Q: What does r²SCAN ΔSCF give for a Ga atom (neighbours O at 1.89, 1.94, 1.97 and 1.97 Å; H at 1.69 Å; nearest metal In at 3.00 Å; 1.69 Å from the defect) at an O vacancy holding one H (charge +1; as H on metal; the missing O was bonded to 2 In, 1 Ga and 1 Zn; nearest metals Ga at 2.0 Å, In at 2.3 Å, Zn at 2.3 Å, In at 2.4 Å and Zn at 3.3 Å) in amorphous InGaZnO4 (remark: not checked against measurements; a learned potential made the glass; without the cell's charged background, about 0.2 eV higher per unit of positive charge)?
A: The ΔEB(Ga 2p) with respect to the pristine-film Ga average is 0.44 eV.

Task: estimate the LAK ΔSCF on r²SCAN geometries result for a Ga atom (with a share of the trapped electrons; neighbours O at 1.84, 1.94 and 1.95 Å; nearest metal Ga at 2.49 Å; 1.6 Å from the defect) at an O vacancy (charge 0; the missing O was bonded to 3 Ga; nearest metals Ga at 1.6 Å, Ga at 1.6 Å, Ga at 1.9 Å, Ga at 3.4 Å and Ga at 3.5 Å) in amorphous Ga2O3 (remark: not checked against measurements; a learned potential made the glass).
Answer: ΔEB(Ga 2p) with respect to the pristine-film Ga average 0.12 eV

Q: What does HSE06 ΔSCF on r²SCAN geometries give for an As atom occupying a N lattice site in hexagonal GaN (charge 0, atom: Ga with 3 N at 1.94 Å and 1 As at 2.25 Å, 2.3 Å from the defect) (remark: such values missed their lab check, which had only other elements)?
A: The Ga 2p binding energy shift with respect to the pristine bulk is -0.14 eV.

Q: What does r²SCAN ΔSCF give for a Ga atom (with a share of the trapped electrons; neighbours O at 1.89, 1.97 and 1.99 Å; nearest metal Zn at 2.37 Å; 2.51 Å from the defect) at interstitial H (charge -1; as a hydroxyl; nearest metals Ga at 2.4 Å, Ga at 2.4 Å, Ga at 2.4 Å, Ga at 2.5 Å and Ga at 2.8 Å) in amorphous In-Ga-Zn oxide (In:Ga:Zn = 1:4:1) (remark: not checked against measurements; a learned potential made the glass; it may ionize in a larger cell; metals trap two of the electrons, and in HSE06 such forms are almost never as stable as charge +1; without the cell's charged background, about 0.2 eV higher per unit of positive charge)?
A: The ΔEB(Ga 2p) with respect to the pristine-film Ga average is -0.80 eV.

Q: What does r²SCAN ΔSCF give for a Ga atom (with a share of the trapped electrons; neighbours O at 1.84, 1.96 and 2.03 Å; nearest metal Zn at 2.53 Å; 1.61 Å from the defect) at an O vacancy (charge 0; the missing O was bonded to 1 In, 1 Ga and 1 Zn; nearest metals Zn at 1.5 Å, Ga at 1.6 Å, In at 2.5 Å, Ga at 3.1 Å and Ga at 3.1 Å) in amorphous multicomponent oxide with In, Ga and Zn cations in a mole ratio of 1:3:2 (remark: not checked against measurements; a learned potential made the glass)?
A: The ΔEB(Ga 2p) with respect to the pristine-film Ga average is -0.43 eV.